DFT results

- NiAuSnSb, slab model of the (11-20) surface, roughly 10 angstroms thick, using the ordered phase's crystallographic axes, outermost tin atoms replaced by lead: LDA work function 4.59 eV
- La<sub>4</sub>YSn<sub>3</sub> in I4/mcm, #140, (101)-oriented surface, film thickness 13.9 Å: PBEsol work function 3.19 eV
- ZrTa2Nb3 in P4/mmm, (110) surface, 4.7 Å film: r²SCAN+SOC work function 4.40 eV
- PdFeTe2 in P-3m1, (10-10) surface, 10.3 Å film: LDA work function 4.88 eV
- V<sub>2</sub>Pd<sub>3</sub> in Cmcm, #63, (001)-oriented surface, film thickness 8.7 Å: PBEsol work function 4.84 eV
- Ni<sub>3</sub>P, slab model of the (001) surface, ~10 Å thick, outermost Ni replaced by Co: r²SCAN (remark: doubtful) work function 3.62 eV
- RuPtNi<sub>2</sub>Al<sub>4</sub> in P4mm, #99, (110)-oriented surface, film thickness 10.6 Å: PBEsol work function 4.84 eV
- In2AlSb3 in Pmmn, (001) surface, 10.5 Å film: HISS work function 4.40 eV
- Sc<sub>2</sub>GeTe<sub>4</sub> in P-1, #2, (001)-oriented surface, film thickness 6.4 Å: r²SCAN work function 5.67 eV
- TiIrAl<sub>2</sub> in I-4m2, #119, (100)-oriented surface, film thickness 5.8 Å: r²SCAN+SOC work function 4.31 eV
- LaYPd<sub>2</sub>In<sub>4</sub> in Amm2, #38, (010)-oriented surface, film thickness 4.6 Å: r²SCAN work function 3.90 eV
- LaCo2Ga5 in Immm, (100) surface, 9.9 Å film: LDA work function 4.46 eV
- Sc5Rh4Sn in P4/mmm, (110) surface, 6.7 Å film: HSE06 work function 3.99 eV
- NbMo2 in I4/mmm, (110) surface, 6.7 Å film: r²SCAN work function 4.63 eV
- Ti4AuIn3 in P4/mmm, (110) surface, 8.3 Å film: PBEsol work function 4.16 eV
- Mn<sub>2</sub>AlO<sub>6</sub>, slab model of the (10-10) surface, roughly 8 angstroms thick, using the ordered phase's crystallographic axes, outermost manganese atoms replaced by iron: EV93 work function 5.89 eV